Simulation summary

| crystal | symmetry | case | functional | remark | result |
|---|---|---|---|---|---|
| ordered Hg0.125Zn0.875S | P3m1 | - | PBEsol | - | Debye temperature (elastic) 314.5 K |
| Co2MgSrSi2 | P-3m1 | - | HSE06 | doubtful | atomic volume 18.8 Å³/atom |
| ordered Mg0.75Hg0.25S0.5Se0.25Te0.25 | Cm | - | MACE-MPA-0 (machine-learned potential) | - | polycrystalline shear wave velocity 1.994 km s⁻¹; Debye temperature (elastic) 219.4 K |
| Ca2SiAl | Cmcm | fixed Ca2GaAl cell | r2SCAN+D3(BJ)-ATM | - | electronic density of states near the Fermi level (within about 0.2 eV) 0.508 states/eV per atom |
| ordered InP0.75Sb0.25 | Pmm2 | - | SCAN | doubtful: it includes the strain energy of another functional's geometry | formation energy from the elements -0.26 eV per atom |
| Ag5Ba2SbSe5S | Cm | - | PBEsol | - | me* 0.51 mₑ |
| Zn4SSeTe2 | P3m1 | - | PET-MAD-S 1.6 (machine-learned potential) | - | formation energy from the elements -0.71 eV per atom |
| Zn2Pt3NiLa4 | Cm | - | r²SCAN | - | compression modulus 91 GPa |
| Al2Fe3Ge | P-3m1 | fixed Fe3Al2Si cell | r²SCAN | - | calculated band-gap energy 0.00 eV |
| ZrCuGa | F-43m | - | PBEsol | - | cell length a 5.914 Å; calculated density 7.207 g/cm³; mean NN distance 2.561 Å |
| ordered Sc0.25In0.375Ga0.375N | P3m1 | - | PET-OMAD-S (machine-learned potential) | - | compression modulus 148 GPa |
| ordered Hf0.5Zr0.5Se1.5Te0.5 | P3m1 | - | rVV10 | - | calculated density 6.442 g/cm³; mean NN distance 2.750 Å; cell length a 3.856 Å; cell parameter along the c axis 12.70 Å; ⟨d⟩ from the Zr site to its 6 NNs 2.733 Å |
| Sn5Pb3Si2 | Cm | - | r²SCAN | - | calculated density 6.291 g/cm³; mean NN distance 2.730 Å; cell length a 15.09 Å; unit-cell parameter b 4.531 Å; cell parameter along the c axis 11.22 Å; conventional-cell β 119.0 degrees |
| Pt2PdGa | Fmmm | - | PBEsol | - | formation energy from the elements -0.48 eV per atom |
| HfZr2Co3Zn3In3 | Imm2 | - | r²SCAN | - | mean separation ⟨d⟩ between hafnium and its 8 closest neighbors 2.728 Å |
| WTi3 | Immm | - | TM | - | atomic volume 16.6 Å³/atom |